Calculated properties

- gaseous FeCl(CO)4, name: tetracarbonylchloroiron: binary-encounter-Bethe (BEB) theory on G0W0 levels//ωB97X-D3(BJ) (remark: not checked against measurements) ⟨σ_ion v⟩ for Maxwellian electrons at kT_e = 2 eV 4.4e-16 m³/s, ⟨σ_ion v⟩ for Maxwellian electrons at kT_e = 3 eV 3.2e-15 m³/s, ⟨σ_ion v⟩ for Maxwellian electrons at kT_e = 5 eV 2e-14 m³/s, ⟨σ_ion v⟩ for Maxwellian electrons at kT_e = 10 eV 1.1e-13 m³/s
- non-crystalline In–Ga–Zn oxide with [In]:[Ga]:[Zn] = 3:1:2, O atom (bonded to 1 In, 1 Ga and 1 Zn; 3.35 Å from the defect) at interstitial H (charge +1; as a hydroxyl; nearest metals In at 2.5 Å, Ga at 2.5 Å, In at 2.6 Å, In at 2.7 Å and Zn at 2.8 Å): r²SCAN (remark: not checked against measurements; a learned potential made the glass; without the cell's charged background, about 0.2 eV higher per unit of positive charge; with the core hole its sign may differ) initial-state O 1s core-level shift (CLS) from the mean O binding energy in the defect-free film -0.03 eV, initial-state ΔBE(O 1s) vs. the same atom without the defect 0.07 eV
- In-Zn-O in the amorphous phase (In:Zn at. ratio 1:2), O vacancy with one H 2.0 Å away (charge 0; as H on metal; the missing O was bonded to 2 In and 2 Zn; the metals nearest to the vacant site are Zn at 1.9 Å, In at 2.0 Å, In at 2.2 Å, Zn at 3.0 Å and Zn at 3.3 Å): r²SCAN (remark: not checked against measurements; a learned potential made the glass; it may ionize in a larger cell; this form is never the stable one in HSE06) standard deviation of the complete electron paramagnetic resonance line shape from hyperfine coupling to indium, gallium and hydrogen nuclei 158.3 mT, residual In, Ga and H hyperfine-induced ESR width without the dominant nucleus (SD of the full spectrum about its centre) 60.1 mT, spin delocalization (participation ratio, fraction of the ~160-atom cell) 0.098
- ordered Hf0.5Zr0.5O2 (Pc), lanthanum-vacancy pair (La_Zr–V_O), ordered alloy, lowest-energy configuration for each charge state: r²SCAN (remark: not checked against measurements) (+/0) thermodynamic transition level above the valence band edge 3.15 eV, ∂(ε(+1/0) − E_VBM)/∂P 2 meV/GPa, shift per unit pressure of the (+1/0) trap depth measured from the conduction band edge, EC − ET 11 meV/GPa